Computed values

V_O–H complex near the a-Al₂O₃/a-InGaZnO₄ interface, 5.1 Å into the amorphous Al2O3 from interface 1 by HSE06 (remark: one site in one model; a nearby site is lower; a lower state of another sort isn't counted; a lower structure may be missing; the passivant doesn't stay bonded at the defect; binding against interstitial H probably comes from the glass's unlike sites, not an attraction; not checked against measurements) => H binding energy relative to interstitial H 5.2 Å into a-Al₂O₃, positive if bound, EF at midgap of a-InGaZnO₄ 0.58 eV